Within HSE06-D3(BJ)//r2SCAN+rVV10 with a CCSD(T) cluster correction, the etch step (*O)2SiCl2 + HCl(g) + H2O(g) → (*O)SiCl3 + *OH + H2O(g) (HCl breaking the Si-O back bond, with H2O as the proton's relay; once the site has reacted with 1 HCl) on amorphous SiO2 slab terminated with OH at an areal density of 4.1 nm⁻² (Si site with initial bond lengths Si-O 1.60, 1.61 Å and Si-Cl 2.02, 2.04 Å, breaking the 1.61 Å bond, 1.45 nm² cell) (remark: not checked against measurements; one patch of a glass that a learned potential made; one site of one small amorphous model; the surface is metastable, as it has a lower form) is found to have an E(slab with both reactants co-adsorbed) − E(slab) − ΣE(isolated molecules) of -0.99 eV, a reaction energy from separated reactants to separated products of 0.00 eV, a ΔE (separated reactants → adsorbed products) of -0.50 eV and an energy required to desorb the volatile reaction product of 0.50 eV.